Computed values

## zirconium nitride (space group Fm-3m), interstitial Si (Si_i) diffusion
r2SCAN meta-GGA results
remark: not checked against measurements; a lower path may be missing
3D migration barrier: 3.00 eV
dissolution energy of Si at the rate-limiting saddle point (reference: bulk silicon): 10.06 eV
interstitial migration energy E_m along a path that never takes a substitutional site: 1.38 eV

## amorphous phase of In-Ga-Zn-O with 3:1:2 cation stoichiometry, In atom (neighbours O at 1.99, 2.15, 2.16, 2.17 and 2.24 Å; nearest metal Ga at 2.98 Å), defect-free, quenched sample 1
r2SCAN meta-GGA results
remark: not checked against measurements; a learned potential made the glass
initial-state In 1s core-level shift (CLS) from the mean In binding energy in the defect-free film: 0.23 eV

## amorphous H12Si108 (a-Si:H, 10 at.% H), one H2 molecule, at one cell's bottleneck, in a ring of 8 Si atoms, centred 1.19 Å from the nearest atom of the undisturbed glass, closest contact H to H 1.62 Å
rev-vdW-DF2 on r²SCAN+rVV10 geometries results
remark: not checked against measurements; a learned potential made the glass; for the intact gas, which may also react with the glass
E_a for permeation (highest transition state on the easiest route through the glass vs. the free gas): 1.44 eV
diffusion barrier (highest point on the lowest-barrier path through the glass, relative to the lowest-energy site): 1.61 eV

## isolated neutral Ca–Ni diatomic system, lowest electronic state found, head-on collision, by centre-of-mass energy
scalar-relativistic ωB97M-V results
remark: not checked against measurements
turning-point distance for a collision energy of 1000 eV: 0.508 Å
turning-point distance for a collision energy of 3000 eV: 0.3396 Å

## substitutional F at the O site in low-density amorphous InGaZnO4 (ρ = 4.75 g/cm³), at an O site originally bonded to Ga at 1.86 Å, Ga at 1.89 Å, In at 2.23 Å
HISS results
remark: a learned potential made the glass; not checked against measurements; one site in one model
ΔE_rxn of O vacancy filling (½F2 reference, charge 0 → +1, E_F = E_C, negative when favored): -4.61 eV
ΔE_rxn of O vacancy filling (½F2 reference, charge +2 → +1, E_F = E_C, negative when favored): -5.51 eV

## Si–N bond rupture upon H3PO4 attack on the silicon nitride model compound Si(NH2)3-NHSiH3 in aqueous media, 3 further explicit waters, etchant at 1 mol/L, associative path
ωB97M-V/C-PCM//B3LYP-D4 results
remark: this method missed its lab check; probably overstates the barrier, as another protonated group would leave first; ωB97M-V's Si-N barriers are far below those from measured etch rates
effective activation Gibbs energy at 25 °C (maximum rise above the lowest preceding minimum, reactants included): 76.0 kJ/mol
decadic logarithm of the Eyring–Polanyi rate per bond in s⁻¹ at 25 °C with etchant at 1 mol dm⁻³: -0.5

## AlN(10-10), with one OH on each top Al and one H on each top N, after replacing 1.1 OH per nm² by F, reaction OH(surface) + HF(g) → F(surface) + H2O(g), 0.93 nm² cell
HSE06//r²SCAN+rVV10 results
remark: not checked against measurements; the starting surface has a lower form
cumulative average reaction energy up to this coverage, starting from zero: -0.46 eV

## reaction iPr-amd* → CH3CH(CH3)NC(CH2)NCH(CH3)CH3* + H* on Si-terminated NiSi2(111), iPr-amd: N,N'-diisopropylacetamidinate
optB88-vdW//rev-vdW-DF2 results
remark: not checked against measurements
energy of reaction with all species adsorbed separately: 0.08 eV

## low quartz (silica), substitutional Gd impurity at the Si site (GdSi)
r²SCAN with HSE06 band edges + a polaron self-interaction correction results
remark: a charge may not be stable; such peaks were too low in GaN; this method missed its lab check on levels
emission peak energy for radiative electron capture in charge state 0: 3.87 eV

## the gas-phase dissociation Se(SiMe3)F → Se(SiMe3) + F
CCSD(T)//ωB97X-D3(BJ) results
remark: not checked against measurements
0 K bond dissociation energy: 3.32 eV

## the reaction CH3C(O)2CHC(CH)O* → CH3C(O)2CHC(C)O* + H* on Ru(10-11)
rev-vdW-DF2 results
remark: not checked against measurements
energy of reaction with all species adsorbed separately: -0.53 eV

## isolated neutral Cu–Hf diatomic system, lowest electronic state found, head-on collision, by centre-of-mass energy
scalar-relativistic PBE0 results
remark: not checked against measurements; lacks spin-orbit coupling, which matters here
turning-point distance for a collision energy of 1 eV: 1.895 Å
turning-point distance for a collision energy of 3 eV: 1.763 Å
turning-point distance for a collision energy of 10 eV: 1.545 Å
turning-point distance for a collision energy of 30 eV: 1.318 Å
turning-point distance for a collision energy of 100 eV: 1.070 Å

## otherwise H-terminated Si(001)-(2×1) with rebonded SB steps, reaction SiH2Cl2(g) → SiHCl2* + H* (dissociative adsorption) at the two atoms of the upper terrace's last dimer (bare Si and bare Si), 4.73 nm² cell
rev-vdW-DF2//r²SCAN+rVV10 results
remark: not checked against measurements
adsorption energy of the reactant before it reacts (negative values mean binding): -0.32 eV
E_rxn (product vs. separated reactants): -2.21 eV

## magnesium oxide (space group Fm-3m), substitutional Ag impurity at the Mg site (AgMg), in its lowest form at each charge
HSE06 hybrid DFT results
remark: not checked against measurements
charge-state -1 relaxation volume, Fermi level pinned to the valence band edge: 12.0 Å^3
relaxation volume in charge state -1 with the Fermi level at the conduction band minimum: 1.7 Å^3
linear strain dependence of the formation energy under in-plane biaxial tension on (001), defect charge -1, Fermi level pinned at the valence band edge: -170 meV/%
strain coefficient of the formation energy for uniaxial stress along [110], tension positive, charge state q = -1, E_F = VBM: -81 meV/%

## gas-phase dissociative electron attachment e⁻ + MoCp2(OH) → MoCp2 + OH⁻
B2GP-PLYP-D3(BJ)//ωB97X-D3(BJ) results
remark: not checked against measurements
thermochemical threshold at 0 K: 1.49 eV

## parallel-aligned WSe2 bilayer undergoing in-plane interlayer translation from AbA BcB to AbA CaC registry, under a vertical pressure of 1 GPa, sites lettered from the bottom, anions in capitals
r²SCAN+rVV10 results
remark: not checked against measurements
lattice const. (fixed to the 1L value): 3.303 Å
change in the electrostatic potential offset (upper vacuum plateau minus lower): 123.4 mV
half the magnitude of the change in 2D out-of-plane polarization on switching: 0.546 pC/m
barrier to relative in-plane translation of the layers: 20.39 meV per unit cell
interlayer sliding barrier per unit area: 2.158 meV Å⁻²
peak interlayer shear stress τ_max: 568 MPa